Task: estimate the DFT (PBEsol) result for Ca$_{2}$BiF in P2$_{1}$/c.
Answer: incompressibility 42 GPa

Task: estimate the PET-OMat-S (machine-learned potential) result for Y$_{2}$Co$_{2}$In in P4/mbm.
Answer: incompressibility 77 GPa

Task: estimate the MACE-MPA-0 (machine-learned potential) result for RuNiSi in Pnma.
Answer: incompressibility 237 GPa

Task: estimate the PET-MAD-S 1.6 (machine-learned potential) result for Pd$_{8}$As$_{2}$P in C2/m.
Answer: incompressibility 144 GPa

Q: What does DFT (PBEsol) give for NbMo$_{5}$ in C2/m?
A: The incompressibility is 264 GPa.

Q: What does PET-OMAD-S (machine-learned potential) give for MoRu6Al5 in Immm?
A: The incompressibility is 217 GPa.

Task: estimate the DFT (PBEsol) result for HgZn$_{3}$Se$_{4}$ in Cm.
Answer: incompressibility 61 GPa

Task: estimate the Stillinger-Weber (force field) result for CdZn$_{4}$S$_{2}$Te$_{3}$ in Cm.
Answer: incompressibility 74 GPa